Simulation summary

formula; space group; case; functional; result
Hf5SSe9; P3m1; -; rVV10; "shear modulus (Hill average) 23.44 GPa; Young's modulus (Hill average) 57.88 GPa; elastic constant C11 114.9 GPa; elastic constant C12 24.20 GPa; elastic constant C13 11.29 GPa"
In2PbC; P63/mmc; -; PET-OMAD-S (machine-learned potential); "shear modulus (Hill average) 25.57 GPa; Young's modulus (Hill average) 67.49 GPa; elastic constant C11 127.3 GPa; elastic constant C12 46.12 GPa; elastic constant C13 32.14 GPa; elastic constant C33 95.61 GPa"
L10 NiPd; -; -; EAM (force field); "shear modulus (Hill average) 49.44 GPa; Young's modulus (Hill average) 134.1 GPa; elastic constant C11 227.2 GPa; elastic constant C12 94.83 GPa; elastic constant C13 140.9 GPa; elastic constant C33 188.5 GPa"
LiTiRhGe; F-43m, No. 216; -; r2SCAN meta-GGA; "shear modulus (Hill average) 75.52 GPa; Young's modulus (Hill average) 194.9 GPa; elastic constant C11 208.9 GPa; elastic constant C12 128.3 GPa; elastic constant C44 114.9 GPa"
In6AlSb7; R3, No. 146; -; DFT (PBEsol); "shear modulus (Hill average) 20.60 GPa; Young's modulus (Hill average) 53.36 GPa; elastic constant C11 74.86 GPa; elastic constant C12 30.06 GPa; elastic constant C13 25.65 GPa; elastic constant C33 78.62 GPa"
Zr2CrAu; P4/mmm, No. 123; lattice parameters set to Zr2MoAu values; MACE-MPA-0 (machine-learned potential); "shear modulus (Hill average) 25.28 GPa; Young's modulus (Hill average) 68.78 GPa; elastic constant C11 120.6 GPa; elastic constant C12 68.32 GPa; elastic constant C13 70.37 GPa; elastic constant C33 89.72 GPa"
Ca7Bi3O2; I4/mmm, No. 139; -; MACE-MPA-0 (machine-learned potential); "shear modulus (Hill average) 28.50 GPa; Young's modulus (Hill average) 68.94 GPa; elastic constant C11 79.29 GPa; elastic constant C12 25.14 GPa; elastic constant C13 22.45 GPa; elastic constant C33 60.70 GPa"
Cs2Cu2ZrTe4; P1; -; PET-OMAD-S (machine-learned potential); "shear modulus (Hill average) 7.91 GPa; Young's modulus (Hill average) 20.24 GPa; highest zone-centre vibration of the computed cell 252.8 cm⁻¹; energy relative to the C222 order with 100% unlike pairs 113.2 meV/atom; Poisson's ratio (Hill average) 0.279; longitudinal speed of sound in a polycrystal 2.168 km/s"